Computed values

Within HSE06 on r2SCAN geometries, a Ga atom (bonded to 4 O; 3.94 Å from the defect) at an O vacancy (charge 0; the missing O was bonded to 2 In and 1 Ga; nearest metals In at 1.7 Å, In at 1.8 Å, Ga at 2.4 Å, Ga at 3.5 Å and In at 3.7 Å) in amorphous InGaZnO4 (cooled at 270 K/ps) (remark: such values missed their lab check; a learned potential made the glass; includes a lasting rearrangement of the glass; the sign means little, as η is near 1) is found to have a ⁷¹Ga C_Q of -10.1 MHz.